First-principles data

r2SCAN with spin–orbit coupling gives Co5Si3 (P63/mcm) a magnetic anisotropy constant of 0.42 MJ/m³, a magnetic anisotropy energy of 0.045 meV per magnetic atom, a magnetic anisotropy field of 1.6 T, a magnetic hardness parameter of 1.13 and a bound on the energy product of 82 kJ/m³.

r2SCAN with spin–orbit coupling gives Zr<sub>8</sub>CoNi<sub>2</sub> (I4/mmm) a magnetic anisotropy constant of 0.013 MJ/m³ and a magnetic anisotropy energy of 0.017 meV per magnetic atom.

r2SCAN with spin–orbit coupling gives VRuAs (Pnma) a magnetic anisotropy constant of 0.22 MJ/m³ and a magnetic anisotropy energy of 0.061 meV per magnetic atom.

r2SCAN with spin–orbit coupling predicts that BiMnS<sub>2</sub>Cl (Pnma) has a magnetic anisotropy constant of 0.26 MJ/m³ and a magnetic anisotropy energy of 0.18 meV per magnetic atom.